With BLYP, we obtain for Sr4Zn2As2BiSb (Cm) (remark: doubtful: it includes the strain energy of another functional's geometry) a mixing enthalpy with respect to Cmc21 Sr₂ZnAsBi and Cmc21 Sr₂ZnAsSb of 0.785 meV atom⁻¹.